Computed values

Within TM, a substitutional boron impurity at the silicon site (site 3 of 3) in Si5GeSn4 (I-4m2) (substituted fraction x = 1/15) (remark: doubtful: it includes the strain energy of another functional's geometry) is found to have a ΔE_sub of 1.1 eV. Within rev-vdW-DF2, a substitutional tin impurity at the cobalt site in B2 CoGa (Pm-3m) (substituted fraction x = 1/16) (remark: doubtful: it includes the strain energy of another functional's geometry) is found to have a ΔE_sub of 3.6 eV. A substitutional zinc impurity at the aluminum site (next to 6 Al and 8 Cu) in CoCu3Al4 (P4/mmm) (substituted fraction x = 1/16) was studied in r2SCAN, where its ΔE_sub equals 0.0 eV. Within r2SCAN, Cd substituting for Zr (15-fold site) in Mn5Si3-type Zr5Si3 (P63/mcm) (1 in 20) is found to have a ΔE_sub of 2.0 eV. Within r²SCAN+D3(BJ), Ge substituting for In (site 2 of 2) in In3Al2As5 (I-4m2) (1 in 9) is found to have a ΔE_sub of 1.5 eV. A substitutional nickel impurity at the platinum site (next to 5 Ag and 3 Pt) in Sr2Pt5Ag5 (Pmmm) (substituted fraction x = 1/10) was studied in PBEsol, where its ΔE_sub equals 0.7 eV. Within PBEsol, a substitutional hafnium impurity at the molybdenum site in gamma-MoC (substituted fraction x = 1/18) is found to have a ΔE_sub of 0.6 eV. A substitutional zinc impurity at the lithium site in K2LiSb (Cmcm) (substituted fraction x = 1/8) was studied in r2SCAN (remark: doubtful), where its ΔE_sub equals 1.2 eV. Within PBEsol, a substitutional antimony impurity at the tungsten site in WCrO4 (Cmmm) (substituted fraction x = 1/4) (remark: not the ground state) is found to have a ΔE_sub of 2.3 eV. Substitutional silicon (site 1 of 2) in C (R-3m) (substituted fraction x = 1/64) was studied in MACE-MPA-0 (machine-learned potential) (remark: doubtful: it includes the strain energy of another functional's geometry), where its ΔE_sub equals 3.6 eV. Within PBEsol, a substitutional oxygen impurity at the nitrogen site (next to 1 Al, 1 Ge and 2 Mg) in MgAl2GeN4 (Pm) (substituted fraction x = 1/16) is found to have a ΔE_sub of -1.4 eV. Within HSE06, a substitutional nitrogen impurity at the oxygen site in PuO2 (Fm-3m) (substituted fraction x = 1/16) (remark: doubtful: it includes the strain energy of another functional's geometry) is found to have a ΔE_sub of -0.7 eV.